Calculations on a substitutional Ta impurity at the Ti site (TaTi) in intermetallic TiAl2 in I41/amd, no. 141 (site fraction 1/8) with r2SCAN+SOC yield a density of states within about 0.4 eV of the Fermi level of 0.428 states/eV per atom.
Calculations on a substitutional Zn impurity at the Ga site (ZnGa) in As1 Cu1 Ga2 S2 in I-4m2, no. 119 (site fraction 1/10) with HSE06 yield a theoretical widest gap near the Fermi level of 1.249 eV and a theoretical gap between filled and empty levels of 0.000 eV.
Calculations on the (110) intermetallic NbRu2Fe surface in P4/mmm, no. 123 (d_slab = 8.8 Å) with PBEsol yield a surface energy of 2.49 J/m2.
With HISS, we obtain for Ir1 Pt1 Rh1 Y3 Zn3 in P3, no. 143 a density of states within about 0.4 eV of the Fermi level of 0.441 states/eV per atom.
Calculations on a freestanding sheet of gamma-InSe in R3m, no. 160 (3 ML) with rVV10 yield a cleavage energy of 0.33 J/m2.
With LDA, we obtain for a substitutional As impurity at the Se site (AsSe) (site 4 of 6) in magnesium cadmium zinc selenide MgCd3Zn2Se6 in Cm, no. 8 (site fraction 1/18) (remark: doubtful: it includes the strain energy of another functional's geometry) a substitution energy of 2.19 eV.
With r2SCAN+D3(BJ), we obtain for a substitutional Se impurity at the Te site (SeTe) in ordered MoS1.5Te0.5 in P-3m1, no. 164 (site fraction 1/6) a substitution energy of -1.03 eV.
Calculations on the (010) intermetallic ZrPdSn surface in Pnma, no. 62 (d_slab = 6.8 Å) with HSE06 (remark: doubtful: it includes the strain energy of another functional's geometry) yield a surface energy of 1.59 J/m2.